DFT results

At the r2SCAN level, O6TiY2Zn (P21/c, monoclinic) shows a hole mass (along b) of 2.1 m_e, a hole mass (along a) of 3.0 m_e and a hole mass (normal to the ab plane) of 9.4 m_e.
At the r2SCAN shifted to the HSE06 gap level, Cu2In2S3Te (C2, monoclinic) shows a refractive index at 589 nm (at 21° from a) of 3.09, a refractive index at 589 nm (along b) of 3.15 and a refractive index at 589 nm (at 47° from c) of 3.18.
At the r2SCAN level, Ir9Sc2Zr (P4/mmm, tetragonal) shows an interband ε2 (0.5 eV) of 47, an interband ε2 (0.75 eV) of 52, an interband ε2 (1 eV) of 64, an interband ε2 (1.25 eV) of 53, an interband ε2 (1.5 eV) of 28 and an interband ε2 (2 eV) of 27.
According to r2SCAN, NPtTi2 (Cmcm, orthorhombic) has a resistivity times mean free path along worst axis of 27.7 ×10⁻¹⁶ Ω m².
At the r2SCAN level, Ga3MgY (Cmcm, orthorhombic) shows a resistivity times mean free path along worst axis of 28.9 ×10⁻¹⁶ Ω m².
At the r2SCAN level, Ca5Pt6Y (Cmmm, orthorhombic) shows an interband ε2 (3 eV) of 5.1 and an interband ε2 (5 eV) of 5.2.
According to r2SCAN, Rh5IrPt6 (Immm) has an absorption of a small sphere in water (400 to 700 nm) of 7.8 μm²/μm³ and an absorption of a small sphere in water (700 to 1350 nm) of 1.5 μm²/μm³.
According to r2SCAN, MnAu2Sn6 (Immm) has a volume of 24.6 Å³ per atom.
According to r2SCAN+rVV10, (C6H10O4N2)Cl2 (P-1) has a mean Bader basin volume (C) of 7.8 Å³, a mean Bader basin volume (H) of 2.3 Å³, a mean Bader basin volume (O) of 16.1 Å³, a mean Bader basin volume (N) of 12.5 Å³ and a mean Bader basin volume (Cl) of 32.3 Å³.
According to r2SCAN+rVV10, F4GaH (C2/c, monoclinic) has an electron mass within layers of 0.55 m_e, an electron density of states mass of 0.58 m_e, an effective density of conduction states at 300 K of 1.1e+19 per cm³, a distance to the next conduction band of 2.93 eV, a hole mass of 3.6 m_e and a hole mass within layers of 2.4 m_e.
According to r2SCAN+rVV10, Sn3Sb (C222) has an interband ε2 (0.5 eV) of 92, an interband ε2 (0.75 eV) of 52, an interband ε2 (1 eV) of 53, an interband ε2 (1.25 eV) of 58, an interband ε2 (1.5 eV) of 40 and an interband ε2 (2 eV) of 22.
At the r2SCAN level, AuBa2BiPd6 (R-3, rhombohedral) shows a bulk modulus of 83 GPa.